DFT results

At the r2SCAN + spin-orbit coupling level, θ-CuGa2 (remark: not checked against measurements) shows a G/A (ballistic) across (001) of 0.611 ×10¹⁵ S/m², a G/A (ballistic) across (100) of 0.779 ×10¹⁵ S/m², a G/A (ballistic) across (110) of 0.811 ×10¹⁵ S/m², a G/A (ballistic) across (101) of 0.753 ×10¹⁵ S/m², a G/A (ballistic) across (111) of 0.803 ×10¹⁵ S/m² and a direction-averaged specific Sharvin conductance of 0.748 ×10¹⁵ S/m².
According to r2SCAN + spin-orbit coupling, Zr3Au2Al (Fd-3m) (r2SCAN structure) has a G/A (ballistic) across (001) of 0.225 ×10¹⁵ S/m², a G/A (ballistic) across (110) of 0.220 ×10¹⁵ S/m² and a G/A (ballistic) across (111) of 0.223 ×10¹⁵ S/m².
According to LAK, Mg2Cu (Fddd) (a < b < c) (remark: not checked against measurements) has a G/A (ballistic) across (111) of 0.552 ×10¹⁵ S/m² and a direction-averaged specific Sharvin conductance of 0.522 ×10¹⁵ S/m².
At the DFT-HSE06 level, Ti6O (P-31c) (at the r2SCAN equilibrium geometry) shows a G/A (ballistic) across (0001) of 0.316 ×10¹⁵ S/m², a G/A (ballistic) across (10-10) of 0.296 ×10¹⁵ S/m², a G/A (ballistic) across (11-20) of 0.297 ×10¹⁵ S/m² and a G/A (ballistic) across (10-11) of 0.295 ×10¹⁵ S/m².
According to DFT-HSE06, BaPd2As2 (I4/mmm) (r2SCAN structure) has a G/A (ballistic) across (001) of 0.219 ×10¹⁵ S/m², a G/A (ballistic) across (100) of 0.448 ×10¹⁵ S/m², a G/A (ballistic) across (110) of 0.479 ×10¹⁵ S/m², a G/A (ballistic) across (101) of 0.448 ×10¹⁵ S/m² and a G/A (ballistic) across (111) of 0.479 ×10¹⁵ S/m².
According to LAK, rhombohedral Ni3Se2 (R32) (r2SCAN structure) has a G/A (ballistic) across (0001) of 0.396 ×10¹⁵ S/m², a G/A (ballistic) across (10-10) of 0.430 ×10¹⁵ S/m², a G/A (ballistic) across (11-20) of 0.427 ×10¹⁵ S/m² and a G/A (ballistic) across (10-11) of 0.431 ×10¹⁵ S/m².
At the LAK level, orthorhombic dinickel silicide (crystal structure from r2SCAN, cell edges b, a, c in order of increasing length) shows a G/A (ballistic) across (001) of 0.592 ×10¹⁵ S/m², a G/A (ballistic) across (100) of 0.664 ×10¹⁵ S/m², a G/A (ballistic) across (010) of 0.624 ×10¹⁵ S/m², a G/A (ballistic) across (110) of 0.658 ×10¹⁵ S/m², a G/A (ballistic) across (101) of 0.667 ×10¹⁵ S/m² and a G/A (ballistic) across (011) of 0.621 ×10¹⁵ S/m².
At the DFT-r2SCAN level, α-titanium (at the r2SCAN equilibrium geometry) (remark: the lattice has imaginary phonons at 295 K in one or more functionals) shows a G/A (ballistic) across (0001) of 0.683 ×10¹⁵ S/m², a G/A (ballistic) across (10-10) of 0.593 ×10¹⁵ S/m², a G/A (ballistic) across (11-20) of 0.609 ×10¹⁵ S/m² and a G/A (ballistic) across (10-11) of 0.618 ×10¹⁵ S/m².
At the LAK level, L10 PdZn (P4/mmm) (r2SCAN structure) shows a G/A (ballistic) across (001) of 0.916 ×10¹⁵ S/m², a G/A (ballistic) across (100) of 0.631 ×10¹⁵ S/m², a G/A (ballistic) across (110) of 0.539 ×10¹⁵ S/m², a G/A (ballistic) across (101) of 0.701 ×10¹⁵ S/m² and a G/A (ballistic) across (111) of 0.666 ×10¹⁵ S/m².
According to r2SCAN + spin-orbit coupling, TiAl3-type TaGa3 (at the r2SCAN equilibrium geometry) has a G/A (ballistic) across (001) of 0.126 ×10¹⁵ S/m², a G/A (ballistic) across (100) of 0.134 ×10¹⁵ S/m², a G/A (ballistic) across (110) of 0.129 ×10¹⁵ S/m², a G/A (ballistic) across (101) of 0.136 ×10¹⁵ S/m² and a G/A (ballistic) across (111) of 0.131 ×10¹⁵ S/m².
According to LAK, SrIrIn2 (Cmcm) (crystal structure from r2SCAN, cell edges a, c, b in order of increasing length) has a G/A (ballistic) across (001) of 0.459 ×10¹⁵ S/m², a G/A (ballistic) across (100) of 0.512 ×10¹⁵ S/m², a G/A (ballistic) across (010) of 0.251 ×10¹⁵ S/m², a G/A (ballistic) across (110) of 0.488 ×10¹⁵ S/m², a G/A (ballistic) across (101) of 0.502 ×10¹⁵ S/m² and a G/A (ballistic) across (011) of 0.417 ×10¹⁵ S/m².
According to DFT-r2SCAN, ZrAu4 (Pnma) (crystal structure from r2SCAN, cell edges b, a, c in order of increasing length) has a G/A (ballistic) across (001) of 0.328 ×10¹⁵ S/m², a G/A (ballistic) across (100) of 0.323 ×10¹⁵ S/m², a G/A (ballistic) across (010) of 0.418 ×10¹⁵ S/m², a G/A (ballistic) across (110) of 0.384 ×10¹⁵ S/m², a G/A (ballistic) across (101) of 0.321 ×10¹⁵ S/m² and a G/A (ballistic) across (011) of 0.406 ×10¹⁵ S/m².
At the r2SCAN + spin-orbit coupling level, YPd3S4 (Pm-3n) (at the r2SCAN equilibrium geometry) shows a G/A (ballistic) across (001) of 0.230 ×10¹⁵ S/m², a G/A (ballistic) across (110) of 0.256 ×10¹⁵ S/m² and a G/A (ballistic) across (111) of 0.272 ×10¹⁵ S/m².
According to r2SCAN + spin-orbit coupling, TiReSi (P-62m) (at the r2SCAN equilibrium geometry) has a G/A (ballistic) across (0001) of 0.302 ×10¹⁵ S/m², a G/A (ballistic) across (10-10) of 0.129 ×10¹⁵ S/m², a G/A (ballistic) across (11-20) of 0.133 ×10¹⁵ S/m² and a G/A (ballistic) across (10-11) of 0.276 ×10¹⁵ S/m².
At the r2SCAN + spin-orbit coupling level, La3TiBi5 (P6_3/mcm) (at the r2SCAN equilibrium geometry) (remark: without dispersion, so weakly bound layers or chains may lie too far apart) shows a G/A (ballistic) across (0001) of 0.264 ×10¹⁵ S/m², a G/A (ballistic) across (10-10) of 0.101 ×10¹⁵ S/m², a G/A (ballistic) across (11-20) of 0.104 ×10¹⁵ S/m² and a G/A (ballistic) across (10-11) of 0.235 ×10¹⁵ S/m².
According to DFT-HSE06, ZrMoSi (Pnma) (crystal structure from r2SCAN, cell edges b, a, c in order of increasing length) has a G/A (ballistic) across (001) of 0.319 ×10¹⁵ S/m², a G/A (ballistic) across (100) of 0.350 ×10¹⁵ S/m², a G/A (ballistic) across (010) of 0.267 ×10¹⁵ S/m², a G/A (ballistic) across (110) of 0.279 ×10¹⁵ S/m², a G/A (ballistic) across (101) of 0.333 ×10¹⁵ S/m² and a G/A (ballistic) across (011) of 0.269 ×10¹⁵ S/m².
At the r2SCAN + spin-orbit coupling level, YPd2O4 (I41/a) (r2SCAN structure) shows a G/A (ballistic) across (001) of 0.0285 ×10¹⁵ S/m², a G/A (ballistic) across (100) of 0.294 ×10¹⁵ S/m², a G/A (ballistic) across (110) of 0.366 ×10¹⁵ S/m², a G/A (ballistic) across (101) of 0.256 ×10¹⁵ S/m² and a G/A (ballistic) across (111) of 0.339 ×10¹⁵ S/m².
According to DFT-HSE06, ScFeB4 (Pbam) (r2SCAN structure, axes c < a < b) has a G/A (ballistic) across (001) of 0.0737 ×10¹⁵ S/m², a G/A (ballistic) across (100) of 0.0973 ×10¹⁵ S/m², a G/A (ballistic) across (010) of 0.108 ×10¹⁵ S/m², a G/A (ballistic) across (110) of 0.105 ×10¹⁵ S/m², a G/A (ballistic) across (101) of 0.0868 ×10¹⁵ S/m² and a G/A (ballistic) across (011) of 0.0790 ×10¹⁵ S/m².
At the DFT-PBEsol level, Mo5Ge3 (I4/mcm) (r2SCAN structure) shows a G/A (ballistic) across (001) of 0.501 ×10¹⁵ S/m², a G/A (ballistic) across (100) of 0.438 ×10¹⁵ S/m², a G/A (ballistic) across (110) of 0.408 ×10¹⁵ S/m², a G/A (ballistic) across (101) of 0.485 ×10¹⁵ S/m² and a G/A (ballistic) across (111) of 0.474 ×10¹⁵ S/m².
According to r2SCAN + spin-orbit coupling, Rh2B (Pnma) (crystal structure from r2SCAN, cell edges b, a, c in order of increasing length) has a G/A (ballistic) across (111) of 0.599 ×10¹⁵ S/m².
According to LAK, Y3Ru (Pnma) (r2SCAN-optimized geometry with lattice parameters c < a < b) has a G/A (ballistic) across (001) of 0.218 ×10¹⁵ S/m², a G/A (ballistic) across (100) of 0.173 ×10¹⁵ S/m², a G/A (ballistic) across (010) of 0.229 ×10¹⁵ S/m², a G/A (ballistic) across (110) of 0.194 ×10¹⁵ S/m², a G/A (ballistic) across (101) of 0.200 ×10¹⁵ S/m² and a G/A (ballistic) across (011) of 0.216 ×10¹⁵ S/m².
At the DFT-HSE06 level, LuPtGe (Pnma) (crystal structure from r2SCAN, cell edges b, a, c in order of increasing length) shows a G/A (ballistic) across (111) of 0.478 ×10¹⁵ S/m².
At the DFT-PBEsol level, SrPb3 (Pm-3m) (at the r2SCAN equilibrium geometry) (remark: the lattice has imaginary phonons at 295 K in one or more functionals) shows a G/A (ballistic) across (001) of 0.305 ×10¹⁵ S/m², a G/A (ballistic) across (110) of 0.314 ×10¹⁵ S/m² and a G/A (ballistic) across (111) of 0.309 ×10¹⁵ S/m².
At the DFT-HSE06 level, CaAg2 (Imma) (r2SCAN structure, axes a < b < c) shows a G/A (ballistic) across (111) of 0.546 ×10¹⁵ S/m².